First-principles data

We ran r2SCAN+rVV10//rev-vdW-DF2 on the reaction CH3CH(CH3)OH* → CH3CH(CH2)OH* + H* on Rh(111) precovered with 9.9 CO per nm² (1.01 nm² cell) (remark: the same calculation in rev-vdW-DF2 missed its lab check on clean surfaces' barriers; the slab's lower magnetic state isn't used) and found that its energy barrier for the surface reaction from the adsorbed initial state is 0.75 eV and its change in apparent activation energy relative to the clean surface, both measured from the gas phase is 0.12 eV.